Formula & Case & Method & Remark & Result \\
\hline
clean (111) surface of iridium & reaction SiMe3(NMe2) → C5H14NSi* + H* (by C-H scission; SiMe3(NMe2) = (dimethylamino)trimethylsilane), in-plane cell area 1.02 nm² & rev-vdW-DF2//r2SCAN+rVV10 & r2SCAN+rVV10 missed its lab check on barriers & surface reaction barrier starting from the adsorbed state 0.47 eV; E_TS − E(separated reactants) -0.61 eV \\
H-covered Si(001)-(2×1) with rebonded SB step edges, apart from the reacting sites & reaction GeH4(g) → GeH3* + H* (dissociative adsorption) at two neighbouring rebonded atoms at a step's foot (bare Si and bare Si), in-plane supercell area 4.73 nm² & r2SCAN+rVV10 & this method missed its lab check on barriers & barrier height referenced to the adsorbed state 0.08 eV; saddle-point energy relative to the separated reactants -0.07 eV; energetic span of the reaction path (largest rise from any state to a later one) 0.08 eV \\
a-SiO2 with a surface OH coverage of 4.1 per nm² & reaction OH* + triazole → C2H2N3* + H2O (triazole = 1,2,4-triazole), in-plane cell area 1.45 nm² & optB88-vdW//r2SCAN+rVV10 & r2SCAN+rVV10 missed its lab check on barriers; one patch of a glass that a learned potential made; the slab has a lower form & surface reaction barrier starting from the adsorbed state 1.39 eV; E_TS − E(separated reactants) 0.06 eV \\
germanium (100) surface in the 2×1 reconstruction with one hydrogen atom at each end of every dimer & etch step (*Ge)2(*GeH)GeH + HF(g) + H2O(g) → (*Ge)2(*GeH)GeF + H2(g) + H2O(g) (HF replacing H, with H2O as the proton's relay), A_cell = 1.28 nm² & r2SCAN+rVV10 & this method missed its lab check on barriers & E_act (adsorbed reactants → TS) 1.43 eV; relative TS energy (separated reactants = 0) 0.59 eV; energy barrier for the back reaction from the adsorbed product complex 1.47 eV \\
AlN(10-10), with one F on each top Al and one H on each top N & etch step *AlF + *NH + HCl(g) → *AlF-Cl + *NH-H (HCl splitting its H-Cl bond over AlF and NH), 0.93 nm² cell & rev-vdW-DF2//r2SCAN+rVV10 & not checked against measurements & E_act (adsorbed reactants → TS) 2.17 eV; relative TS energy (separated reactants = 0) 1.80 eV; activation energy of the reverse reaction 0.16 eV \\
bare Mo(110) & reaction C6H13* → C6H12 + H* at a full inhibitor layer of hexanethiol (bound by HexSH → C6H13* + S* + ½ H2; 2.6 per nm²), 1.54 nm² cell & optB88-vdW//r2SCAN+rVV10 & r2SCAN+rVV10 missed its lab check on layers' densities and losses & kinetic barrier 0.34 eV; ΔE_rxn to the adsorbed products 0.06 eV; reaction energy including product desorption 1.28 eV; byproduct desorption energy, E_des 1.22 eV \\
clean silicon (001) 2×1 surface under an equibiaxial in-plane strain of +1.5% & reaction Ge (second layer) + Si (top layer) → Ge (top layer) + Si (second layer) (direct exchange between the top two layers; the two bonded atoms swap places directly, with no adatom or vacancy to help), in-plane supercell area 2.44 nm² & r2SCAN+rVV10 & not checked against measurements; a bare dimer is flat rather than buckled in some state; a higher saddle may lie on the way; on this stretched face a flat dimer may be lower & activation energy barrier (E_a) 1.80 eV; reverse reaction barrier 2.11 eV \\
H-covered 4H-SiC(000-1) surface with steps one bilayer high & reaction SiCl2(g) + H* → SiHCl2* (insertion in a surface bond) at a surface Si atom at a step's edge, in-plane supercell area 2.62 nm² & r2SCAN+rVV10 & not checked against measurements & barrier height referenced to the adsorbed state 0.91 eV; saddle-point energy relative to the separated reactants 0.15 eV; reverse reaction barrier 1.86 eV \\
HfF4(100) with a single HfF4 unit added & ligand transfer F* + BCl3 → Cl* + BFCl2, which hands Cl to the added Hf atom (originally bonded to 6 F), 1.52 nm² slab cell & rev-vdW-DF2//r2SCAN+rVV10 & r2SCAN+rVV10 missed its lab check on barriers; a higher saddle may lie on the way & E(TS) − E(adsorbed state) 0.37 eV; transition-state energy vs. reactants at infinite separation -0.21 eV; energy barrier of the back reaction from the adsorbed products 0.25 eV; overall energy barrier, desorption included (largest energy rise from any state to any later state) 0.37 eV \\
hydroxylated α-Al2O3 substrate, (0001) face, bridging OH site density 15.3 nm⁻² & reaction (O)2Al(OiPr)* + H2O → (O)2Al(OH)* + iPrOH (co-reactant's ligand exchange; following O-H* + AlMe2(OiPr) → O-AlMe(OiPr)* + CH4 and then O-H* + O-AlMe(OiPr)* → (O)2Al(OiPr)* + CH4; the grafted Al is bonded to one Al, two O and one OH of the surface), in-plane supercell area 1.37 nm² & ωB97M-V//r2SCAN+rVV10 & r2SCAN+rVV10 missed its lab check on barriers & barrier height referenced to the adsorbed state 0.69 eV; saddle-point energy relative to the separated reactants -0.05 eV; reverse barrier height with respect to the products in their adsorbed state 0.51 eV; overall activation energy, largest rise from any state to a later one, with desorption included 0.93 eV \\
hydroxylated (-111) surface of monoclinic HfO2, bearing 2.3 terminal and 2.3 bridging OH groups per square nanometre & reaction O-H* + O-Hf(OMe)3* → (O)2Hf(OMe)2* + MeOH (later ligand exchange; following O-H* + Hf(OMe)4 → O-Hf(OMe)3* + MeOH; the grafted Hf is bonded to two O of the surface), in-plane supercell area 1.31 nm² & r2SCAN+rVV10 & this method missed its lab check on barriers & activation energy barrier (E_a) 1.83 eV; reverse barrier height with respect to the products in their adsorbed state 0.01 eV; overall activation energy, largest rise from any state to a later one, with desorption included 3.51 eV \\
LaF3(0001) surface & ligand transfer F* + Hacac → acac* + HF, which hands acac to a top La atom (originally bonded to 9 F), 1.33 nm² slab cell & rev-vdW-DF2//r2SCAN+rVV10 & r2SCAN+rVV10 missed its lab check on barriers; a higher saddle may lie on the way; a lower path may exist; other bonds change too & E(TS) − E(adsorbed state) 0.91 eV; transition-state energy vs. reactants at infinite separation -0.15 eV; energy barrier of the back reaction from the adsorbed products 0.21 eV \\
bare anatase TiO2(101) & ligand transfer O* + SOCl2 → O-SOCl* + Cl*, which hands Cl to a top Ti atom (originally bonded to 5 O), 1.55 nm² slab cell & HSE06-D3(BJ)//r2SCAN+rVV10 & not checked against measurements & E(TS) − E(adsorbed state) 0.55 eV; transition-state energy vs. reactants at infinite separation -0.35 eV; E_a,rev 1.12 eV; effective barrier, defined as the largest rise from any state to a later state 0.55 eV \\
bare TiN(100) slab & reaction Mo(cht)(CO)3 → C10H7MoO3* + H* (by C-H scission, on the surface's metal atoms; Mo(cht)(CO)3 = tricarbonyl(cycloheptatriene)molybdenum) at a full inhibitor layer of butanethiol (bound by BuSH → C4H9S* + ½ H2; 5.6 per nm²), in-plane cell area 1.78 nm² & r2SCAN+rVV10 & not checked against measurements; from a constrained structure, not a true saddle; its electronic state is in doubt; other bonds change too; the inhibitors move aside, over an unknown barrier; the reference layer relaxed to a lower form & surface reaction barrier starting from the adsorbed state 6.98 eV \\
β-Si3N4(0001) with surface group densities of 6.0 nm⁻² for NH2 and 6.0 nm⁻² for NH & etch step (*N)2(*NH)Si(OCH3) + HF(g) + H2O(g) → (*N)2SiF(OCH3)···*NH2 + H2O(g) (HF adding across the Si-N back bond (to *NH), with H2O as the proton's relay), A_cell = 1.50 nm² & rev-vdW-DF2//r2SCAN+rVV10 & r2SCAN+rVV10 missed its lab check on barriers & E_act (adsorbed reactants → TS) 1.09 eV; relative TS energy (separated reactants = 0) -0.13 eV; reverse activation energy from an intermediate 0.37 eV; overall activation energy (maximum energy rise from any state to any later state, desorption included) 1.48 eV \\
hydroxylated monoclinic ZrO2(-111), with 4.5 bridging OH per nm², carrying the product of O-H* + Ru(tmm)(CO)3 → O-Ru(CO)3(tmm·H)* & reaction Ru(CO)3(tmm·H)* + H2 → Ru(CO)2(tmm·H)(H2)* + CO, in-plane cell area 1.33 nm² & HSE06-D3(BJ)//r2SCAN+rVV10 & not checked against measurements; a lower path may exist; the ligand could probably leave far faster unaided & surface reaction barrier starting from the adsorbed state 0.99 eV; E_TS − E(separated reactants) 0.84 eV \\
clean (110) surface of tungsten & reaction FC6H4NH2 → C6H5FN* + H* (by C-H scission), in-plane cell area 1.13 nm² & rev-vdW-DF2//r2SCAN+rVV10 & r2SCAN+rVV10 missed its lab check on barriers & surface reaction barrier starting from the adsorbed state 0.87 eV; E_TS − E(separated reactants) -2.19 eV \\
amorphous Si2N2O with 1.7 NH2, 3.4 OH and 3.4 NH per nm² & reaction O-H* + HfCl4 → O-HfCl3* + HCl, 1.18 nm² cell & r2SCAN+rVV10 & this method missed its lab check on barriers; includes a surface proton's move; its edge-sharing tetrahedra may be unusually reactive; one patch of a glass that a learned potential made; the saddle may be that of another motion; the slab has a lower form & surface reaction barrier starting from the adsorbed state 0.98 eV \\
pristine NiSi(010) in the Pnma setting, where b is the smallest lattice parameter & reaction SiMe3(NMe2) → C5H14NSi* + H* (by C-H scission; SiMe3(NMe2) = (dimethylamino)trimethylsilane), in-plane cell area 1.13 nm² & r2SCAN+rVV10 & this method missed its lab check on barriers; the slab has a lower form & surface reaction barrier starting from the adsorbed state 1.02 eV; E_TS − E(separated reactants) -0.52 eV \\
clean surface of amorphous InGaZnO4 & etch step CH3F(g) → CH3 (on 1 O) + F (on 1 In and 1 Zn) (CH3F breaking its C-F bond), 1.16 nm² slab cell & RPBE//r2SCAN+rVV10 & not checked against measurements; one patch of a glass that a learned potential made & E(TS) − E(adsorbed state) 1.95 eV; transition-state energy vs. reactants at infinite separation 1.70 eV; E_a,rev 1.63 eV \\
uncovered Al(111) surface & reaction MoCl5 → MoCl4* + Cl* (dissociative adsorption), in-plane supercell area 1.10 nm² & RPBE//r2SCAN+rVV10 & r2SCAN+rVV10 missed its lab check on barriers & barrier height referenced to the adsorbed state 0.03 eV; saddle-point energy relative to the separated reactants -2.05 eV; reverse reaction barrier 0.35 eV \\
GaAs (110) surface, OH:Ga = 1:1 and H:As = 1:1 in the top layer, OH on Ga and H on As & reaction O-H* + SiMe3(NMe2) → O-SiMe3* + HNMe2 (first ligand exchange), in-plane supercell area 1.35 nm² & ωB97M-V//r2SCAN+rVV10 & r2SCAN+rVV10 missed its lab check on barriers & barrier height referenced to the adsorbed state 0.82 eV; saddle-point energy relative to the separated reactants 0.09 eV; reverse barrier height with respect to the products in their adsorbed state 1.57 eV; overall activation energy, largest rise from any state to a later one, with desorption included 0.82 eV \\
uncovered Ru(0001) surface & reaction Me* → CH2* + H* (ligand's decomposition on a metal; following CH4 → Me* + H), in-plane supercell area 1.01 nm² & RPBE//r2SCAN+rVV10 & - & activation energy barrier (E_a) 0.48 eV; reverse reaction barrier 0.57 eV \\
clean (111) surface of copper & reaction thiophene → C4H4S* (with its ring open), in-plane cell area 0.88 nm² & rev-vdW-DF2//r2SCAN+rVV10 & r2SCAN+rVV10 missed its lab check on barriers & surface reaction barrier starting from the adsorbed state 0.80 eV; E_TS − E(separated reactants) 0.22 eV \\